First-principles data

formula, space group, system, functional, volume per atom [Å³/atom]
tetragonal ZrNb2N, P4/nmm, -, GGA-PBEsol, 15
orthorhombic Pt10CdIn, Cmmm, "m/n superlattice, m = 2, n = 2", r2SCAN meta-GGA, 16
Hg2SnGeAs2P2, P-4, 2 + 2 superlattice, SG4, 25
orthorhombic CdNiSn2N4, P222_1, "m/n superlattice, m = 2, n = 2", r2SCAN meta-GGA, 14
Sc2AuCd, P4/mmm, -, SevenNet-l3i5 (machine-learned potential), 21
SnSi2Ge2C, Pm, 1 + 1 superlattice, GGA-PBEsol, 19
tetragonal TaNbPd, P4/nbm, "m/n superlattice, m = 2, n = 2", GGA-PBEsol, 17
Hf4MnFe3, P4/mmm, -, GGA-PBEsol, 15